Simulation summary

We ran r²SCAN+rVV10//rev-vdW-DF2 on N(CH₃)₃/Ru(0001) (1.02 nm² cell) and found that its average adsorption energy per adsorbate at a coverage of 1.0 nm⁻² (negative if bound) is -1.56 eV, its average adsorption energy per adsorbate at a coverage of 2.0 nm⁻² (negative if bound) is -1.33 eV and its average adsorption energy per adsorbate at a coverage of 2.9 nm⁻² (negative if bound) is -1.14 eV.